r²SCAN+rVV10 predicts that Co₃Ir in Pm3̄m, No. 221 (remark: doubtful: it includes the strain energy of another functional's geometry) has an enthalpy of mixing ΔH_mix with respect to pure Fm3̄m iridium and Fm3̄m cobalt of 54.75 meV atom⁻¹.